{"formula": "GeSb2Se4", "case": "two-dimensional crystal", "xc": "DFT-LDA", "calculated energy of the lowest unoccupied state relative to the highest occupied state [eV]": 0.000}